First-principles data

According to DFT (PBEsol), NaGaAsH [P3m1] (remark: doubtful) has an ε<sub>s</sub> of 14.1. According to DFT (PBEsol), Ba<sub>3</sub>La<sub>4</sub>O<sub>9</sub> [R3] has an ε<sub>s</sub> of 30.3.